DFT results

- AgZnAsS4 [I-4]: SevenNet-l3i5 (machine-learned potential) lowest zone-center optical phonon frequency (negative if imaginary) 51.04 cm^-1
- Ba2STe [R-3m]: r²SCAN lowest zone-center optical phonon frequency (negative if imaginary) 70.33 cm^-1, directionally averaged lattice thermal conductivity κL at 300 K 2.942 W m-1 K-1, lattice contribution to the thermal conductivity normal to the c axis at 300 K 2.774 W m-1 K-1, lattice thermal conductivity κL along c at 300 K 3.278 W m-1 K-1, average κL at 300 K (isotopically pure) 2.970 W m-1 K-1